We ran r²SCAN+U on Ni4ZnCu3O12 (Im-3, No. 204) and found that its V/N is 9.0 Å^3/atom.

When Cd4Cs3F12 (Im-3m, No. 229) is calculated with r2SCAN meta-GGA, the PDOS(EF) of cadmium 4d orbitals per eV per atom of Cd is 0.37 and the PDOS(EF) of fluorine 2p orbitals per eV per atom of F is 0.39.

When Sn3Rh4Mg (I4/mmm, No. 139) is calculated with r2SCAN meta-GGA, the bare plasma frequency ωpl is 4.89 eV, the Fermi velocity vF (rms) is 5.89 ×10⁵ m/s, the ρ0 × λ is 13.7 ×10⁻¹⁶ Ω m², the lowest plasma frequency ωp is 4.21 eV, the highest plasma frequency ωp in any direction is 6.03 eV and the ρλ along the most favorable axis is 10.6 ×10⁻¹⁶ Ω m².

We ran r²SCAN+rVV10 on Ba4SbBr3 (P2/c, No. 13) and found that its mean atoms-in-molecules (AIM) basin volume for Ba is 31.4 Å3, its mean atoms-in-molecules (AIM) basin volume for Sb is 56.6 Å3 and its mean atoms-in-molecules (AIM) basin volume for Br is 40.5 Å3.

We ran r²SCAN+U on WTaO4 (Cmmm, No. 65) and found that its bulk modulus K is 235 GPa.

When PuMnCsCl6 (P312, No. 149) is calculated with r²SCAN+U, the Bader partial charge averaged over Cs sites is 0.91 e, the Bader partial charge averaged over Mn sites is 1.47 e, the Bader partial charge averaged over Pu sites is 2.07 e and the Bader partial charge averaged over Cl sites is -0.74 e.

We ran r2SCAN meta-GGA on Ga6HfSc (P4/mmm, No. 123) and found that its imaginary part of the interband dielectric function at 3 eV is 17 and its imaginary part of the interband dielectric function at 5 eV is 12.

When AuPtSr2 (Amm2, No. 38) is calculated with r2SCAN meta-GGA, the elastic modulus c11 is 77.1 GPa, the elastic modulus c12 is 38.9 GPa, the elastic modulus c13 is 42.1 GPa, the elastic modulus c22 is 70.5 GPa, the elastic modulus c23 is 30.9 GPa and the elastic modulus c33 is 84.7 GPa.

We ran r2SCAN meta-GGA on NaCu(SO4)F (C2/c) and found that its bulk modulus K is 56 GPa.

We ran r2SCAN meta-GGA on InPd5Sb (P4/mmm, No. 123) and found that its shortest Pd–Sb bond length is 2.64 Å, its shortest Pd–In bond length is 2.83 Å and its closest Pd–Pd contact distance is 2.83 Å.

We ran r²SCAN+U on AlFeLiF6 (P42nm, No. 102) and found that its formation energy from the elements is -3.29 eV atom⁻¹.

We ran r2SCAN meta-GGA on CoMn2 (I4/mmm, No. 139) and found that its Bader partial charge averaged over Mn sites is 0.27 e and its Bader partial charge averaged over Co sites is -0.53 e.

We ran r2SCAN meta-GGA on RbMnTiS3 (P-1) and found that its total magnetic moment per atom is 0.00 μ_B/atom.

When MgTiCu2 (Fm-3m) is calculated with r2SCAN meta-GGA, the shortest Mg–Cu bond length is 2.65 Å and the shortest Ti–Cu bond length is 2.65 Å.

We ran HSE06 hybrid DFT on Sn2VI6 (C2/m) and found that its computed smallest direct band-gap energy Eg,dir is 2.35 eV and its computed energy gap including spin-orbit interaction is 2.23 eV.

When Rh6FeNb (P4/mmm, No. 123) is calculated with r2SCAN meta-GGA, the Js is 0.42 T and the Fermi-level spin polarization is 3 %.

We ran r2SCAN meta-GGA on Ga2ZnIr2TiLi2 (P-4m2, No. 115) and found that its number of electrons in occupied 3d states per Ti atom is 2.8, its occupied Ti 3d band centre relative to EF is -2.21 eV, its number of electrons in occupied 5d states per Ir atom is 8.2, its occupied Ir 5d band centre relative to EF is -3.02 eV, its number of electrons in occupied 3d states per Zn atom is 10 and its occupied Zn 3d band centre relative to EF is -7.46 eV.

When GaMn2O4 (P4122, No. 91) is calculated with r²SCAN+U, the CBM effective mass is 3.50 m0.

We ran r2SCAN meta-GGA on ZnAgHf (P-6m2, No. 187) and found that its electric field gradient Vzz at Hf is -7.11 ×10²¹ V/m², its electric field gradient asymmetry η at the hafnium nucleus is 0.00, its size of the Hf NMR quadrupolar coupling CQ is 579 MHz, its position of the highest-frequency peak in the hafnium NQR spectrum is 124 MHz, its electric field gradient Vzz at Ag is 9.50 ×10²¹ V/m² and its electric field gradient asymmetry η at the silver nucleus is 0.00.

When NpRb3F6 (P21/c, No. 14) is calculated with r2SCAN meta-GGA, the formation energy from the elements is -3.38 eV atom⁻¹.

When PuAg2LiO4 (P2/m, No. 10) is calculated with r²SCAN+U, the mean atoms-in-molecules (AIM) basin volume for Li is 3.2 Å3, the mean atoms-in-molecules (AIM) basin volume for Ag is 20.9 Å3, the mean atoms-in-molecules (AIM) basin volume for Pu is 15.0 Å3 and the mean atoms-in-molecules (AIM) basin volume for O is 13.8 Å3.

When Pt2MgSc3 (Pmc21, No. 26) is calculated with r2SCAN meta-GGA, the real dielectric function ε1(633 nm) is -2.8 and the dielectric loss factor ε″ at 633 nm wavelength is 16.

When Sc4YSi4 (P212121, No. 19) is calculated with r2SCAN meta-GGA, the formation energy from the elements is -0.85 eV atom⁻¹.

When AlGa2Ti2 (P4/m, No. 83) is calculated with r2SCAN meta-GGA, the ħω_p (intraband, unscreened) is 3.58 eV, the smallest principal value of unscreened ħω_p is 3.00 eV, the lowest plasmon energy ħω_pl is 16.40 eV, the solar absorptance αs (opaque) is 46 %, the visible transmittance T_vis at a film thickness of 10 nm is 24 % and the width of the photon-energy range with hyperbolic dispersion is 0.00 eV.

We ran r2SCAN meta-GGA on LaNb6Sn6 (P6/mmm) and found that its mean atoms-in-molecules (AIM) basin volume for La is 21.9 Å3, its mean atoms-in-molecules (AIM) basin volume for Nb is 17.9 Å3 and its mean atoms-in-molecules (AIM) basin volume for Sn is 25.7 Å3.

When Fe5O8 (C2/m, No. 12) is calculated with r²SCAN+U, the electron DOS effective mass is 1.3 m0, the effective density of states for electrons at T = 300 K is 3.9e+19 per cm³, the ΔE to next CB (same spin) is 1.51 eV, the energy separation to the opposite-spin conduction band minimum is 1.06 eV, the valence-band hole effective mass is 1.7 m0 and the hole DOS mass mdh is 3.5 m0.

We ran HSE06 hybrid DFT on monoclinic sulfur hexafluoride and found that its computed bandgap energy is 9.20 eV.

We ran r²SCAN+U on CrEuF5 (P21/c, No. 14) and found that its mean atoms-in-molecules (AIM) basin volume for Eu is 17.5 Å3, its mean atoms-in-molecules (AIM) basin volume for Cr is 8.2 Å3 and its mean atoms-in-molecules (AIM) basin volume for F is 16.0 Å3.

We ran r²SCAN+rVV10 on Mg3Ca5Cl16 (Cm, No. 8) and found that its Bader partial charge averaged over Ca sites is 1.59 e, its Bader partial charge averaged over Mg sites is 1.74 e and its Bader partial charge averaged over Cl sites is -0.82 e.

When PtY4Te3 (Cmmm, No. 65) is calculated with r²SCAN+rVV10, the G-modulus is 33.1 GPa, the Young's modulus E is 84.3 GPa, the Poisson's ratio (μ) is 0.27, the density is 6.85 g/cc, the inverse volume compressibility is 62.3 GPa and the elastic anisotropy (universal index) is 1.0.

We ran r2SCAN meta-GGA on AlPt7Sr2P3 (I-4m2, No. 119) (remark: metallic, and in good metals electrons carry most of the heat) and found that its Pugh's ductility index (B/G) is 3.12, its longitudinal elastic wave velocity (vl) is 4.29 km/s, its transverse elastic wave velocity vt is 2.03 km/s, its Debye-averaged speed of sound is 2.29 km/s, its Debye temperature is 263 K and its lower limit of lattice thermal conductivity is 0.69 W/mK.

We ran r²SCAN+rVV10 shifted to the HSE06 gap on AlInS3 (P21/m, No. 11) and found that its n∞ is 2.42, its ε∞ is 5.86, its index of refraction at 589 nm is 2.55, its double refraction at long wavelengths is 0.274, its birefringence at 589 nm is 0.325 and its Abbe number is 14.